[WC] SrAl2As2 (R-3m, rhombohedral): volume = 24.5 Å³ per atom
[GFN1-xTB (tight binding)] GaAl4PAs4 (Imm2): volume = 21.9 Å³ per atom
[r²SCAN+D3(BJ)-ATM] La2ZrSn2 (Immm, orthorhombic): volume = 30.2 Å³ per atom
[PBEsol] Y2Pt3Pd3 (Pmmm), +2% biaxial strain in the (001) plane: volume = 16.9 Å³ per atom